Computed values

| formula | system | theory | remark | result |
|---|---|---|---|---|
| surface reaction of adsorbed NH3 with adsorbed I, giving adsorbed NH2 and HI, on the mixed Sc/Si-terminated (010) face of ScSi with axes ordered c < a < b | - | optB88-vdW//rev-vdW-DF2 | the same calculation in rev-vdW-DF2 missed its lab check; a lower path, on which other bonds change too, may exist | activation barrier with respect to the separately adsorbed reactants 2.24 eV |
| reaction Cu(Cp)* → Cu* + (Cp)* on Al/Cu-terminated θ-CuAl2(101) | - | harmonic transition-state theory on r2SCAN+rVV10//rev-vdW-DF2 | the same calculation in rev-vdW-DF2 missed its lab check on barriers; the saddle has no imaginary mode on a rigid slab; the surface itself rearranges | decadic logarithm of the forward rate coefficient in s⁻¹ at 200 °C 8.3; decadic logarithm of the forward rate coefficient in s⁻¹ at 300 °C 9.1; decadic logarithm of the forward rate coefficient in s⁻¹ at 400 °C 9.7; lg(k_rev/s⁻¹) at 300 °C, site-normalised, unit coverages 10.2 |
| the reaction AlCl3* → AlCl2* + Cl* on Al-terminated γ-TiAl(110) precovered with 8.8 Cl per nm² | 1.37 nm² cell | rev-vdW-DF2 | this method missed its lab check on clean surfaces' barriers; the surface itself rearranges; the layer rearranges into a higher form than its reference, and a lower one may exist; an adsorbed state may be short-lived; the layer has a lower arrangement that the search missed; the search may have missed a lower arrangement of the layer; may include a further rebuilding of the surface; the layer is metastable; only an estimate, as no saddle converged | forward activation barrier from the adsorbed reactant 1.18 eV |
| the gas-phase dissociation ZnCl(NC4H8) → Zn(NC4H8) + Cl | ligand: pyrrolidino | CCSD(T)//ωB97X-D3(BJ) | not checked against measurements | BDE(0 K) 4.65 eV |
| elementary step SiH3Cl* → SiH3* + Cl* on the EtCp-precovered (3.4 per nm²) Si-terminated CoSi2(111) surface | A = 1.49 nm² | r2SCAN+rVV10//rev-vdW-DF2 | the same calculation in rev-vdW-DF2 missed its lab check on clean surfaces' barriers; the layer has a lower arrangement that the search missed; no saddle, and the path may rise further | energy of the highest point on the proposed path relative to the adsorbed reactant 2.22 eV; apparent activation energy along the proposed path, relative to the reactant in the gas phase 1.87 eV |
| the reaction CoCp2* → Co(cyclo[CCHCHCHCH])(Cp)* + H* on Co/Si-terminated CoSi(100) precovered with 10.2 H per nm² | 1.56 nm² cell | r2SCAN+rVV10//rev-vdW-DF2 | the same calculation in rev-vdW-DF2 missed its lab check on clean surfaces' barriers; any barrier to entering the layer is left out; the slab's lower magnetic state isn't used | apparent activation energy relative to the gas-phase reactant -0.77 eV |
| adsorbate-free GaN(10-10) | ordered monolayer of the alcohol C10H5F17O (R-OH → RO* + H*, R = 1H,1H,2H,2H-perfluorodecyl, H* on a surface anion), 1-molecule cell, 2.03 molecules/nm² | r2SCAN+rVV10 on rev-vdW-DF2 geometries | not checked against measurements | average reaction energy per adsorbate (uncoated surface and gas as reference, negative = favourable) -3.61 eV |
| t-hafnium oxide | Ni substitutional on Hf | HSE06 hybrid DFT | less sure for a partly filled d or f shell; the host's gap may be too narrow; this method missed its lab check | (4−/3−) defect level above the top of the valence band 5.61 eV; (4−/3−) defect level below the bottom of the conduction band 0.73 eV |